{"formula": "the aqueous cleavage of the Al-N bond of Al(NH2)2(NH3)-NHAl(NH2)2(NH3) (a cluster model of AlN) by H2O2 (keeping its O-O bond)", "case": "3 further explicit waters, etchant at 1 mol/L, an alternative to the lowest path found, a path on which the metal first binds the new group", "xc": "ωB97M-V/C-PCM//B3LYP-D4", "remark": "this method missed its lab check; the metal has fewer neighbors than in many solids, so may react far more easily than its film; the metal may hold too few waters; ωB97M-V's barriers on metals are below measured ones; forms with a further bridge, which can be much lower, were left out", "Gibbs energy barrier at 25 °C (largest rise from the reactants or any minimum reached first) [kJ/mol]": 67.0}
{"formula": "the aqueous cleavage of the Si-Ge bond of SiH2(OH)-GeH3 (a cluster model of SiGe) by HF with H3O⁺", "case": "3 further explicit waters, etchant at 1 mol/L, its parts already together, associative path", "xc": "r2SCAN-D4/SMD//B3LYP-D4", "remark": "this method missed its lab check; ωB97M-V's barriers for Ge and SiGe are far above those from measured etch rates", "Gibbs energy barrier at 25 °C (largest rise from the reactants or any minimum reached first) [kJ/mol]": 84.8, "log10 of the Eyring rate per bond in s⁻¹ (25 °C, 1 mol/L of preassociated etchant)": -2.1}